Ru(tmm)(CO)3 adsorbed on Ru(0001) precovered with 1.9 tmm per nm², 1.59 nm² cell, tmm: trimethylenemethane / rev-vdW-DF2 (remark: this method missed its lab check on clean surfaces) / E_ads (negative if bound): -3.20 eV
HNMe2 adsorbed on bare monoclinic HfO2(-111), adsorbed as the whole molecule, 0.76 per square nanometre / rev-vdW-DF2//r2SCAN+rVV10 / adsorption energy E_ads (negative = exothermic): -1.50 eV
HF adsorbed on amorphous SiO2 with 4.1 Si-CH3 per nm², coverage 0.69 per nm², intact / ωB97M-V//r2SCAN+rVV10 (remark: not checked against measurements; one small patch, and a learned potential made the glass) / adsorption energy E_ads (negative = exothermic): -0.42 eV
Zr(NEtMe)4 adsorbed on bare Cu2O(111), adsorbed as the whole molecule, 0.81 per square nanometre / rev-vdW-DF2//r2SCAN+rVV10 (remark: not checked against measurements; the surface is metastable, as it has a lower form) / adsorption energy E_ads (negative = exothermic): -2.84 eV
adsorbed CH₃C(CH₃)O on N/Ti-terminated TiN(100) / optB88-vdW//rev-vdW-DF2 (remark: the same calculation in rev-vdW-DF2 missed its lab check) / E_ads (negative if bound): -1.14 eV / formation energy relative to CH₄(g), H₂O(g) and H₂(g): 1.67 eV
OH adsorbed on Si(111), with one H on each top Si atom, coverage 0.87 per nm², intact / ωB97M-V//r2SCAN+rVV10 (remark: not checked against measurements; a bond of the surface opens) / adsorption energy E_ads (negative = exothermic): -2.03 eV
tBuOH adsorbed on fluorinated α-Al2O3(0001), with 15.3 bridging F per nm², adsorbed as the whole molecule, 0.73 per square nanometre / RPBE-D3//r2SCAN+rVV10 (remark: not checked against measurements) / adsorption energy E_ads (negative = exothermic): -0.30 eV
H₂/NiSi₂(111) (Si-terminated) / rev-vdW-DF2 (remark: this method missed its lab check) / E_ads (negative if bound): -0.05 eV
Zn(N(CH3)2)(C2H5) adsorbed on Mo(110) / rev-vdW-DF2 (remark: this method missed its lab check) / E_ads (negative if bound): -2.68 eV / reaction energy to form it from solid zinc and gaseous CH₄, NH₃ and H₂: 1.80 eV
HfCp(NMe2)3 adsorbed on chlorinated rutile TiO2(110), with 2.6 terminal Cl and 2.6 bridging Cl per nm², adsorbed as the whole molecule, 0.87 per square nanometre / r2SCAN+rVV10 (remark: not checked against measurements; the gap nearly closes, so it's sensitive to the cell and method; depends on the slab's thickness) / adsorption energy E_ads (negative = exothermic): -1.34 eV
HI adsorbed on Al/Rh-terminated RhAl(110) / optB88-vdW//rev-vdW-DF2 (remark: the same calculation in rev-vdW-DF2 missed its lab check; some starts fell apart, so it may be short-lived) / E_ads (negative if bound): -0.64 eV
MeOH adsorbed on hydroxylated wurtzite ZnO(10-10), with 3.0 terminal OH, 3.0 bridging OH and 3.0 H2O per nm², adsorbed as the whole molecule, 0.75 per square nanometre / HSE06-D3//r2SCAN+rVV10 (remark: not checked against measurements) / adsorption energy E_ads (negative = exothermic): -0.69 eV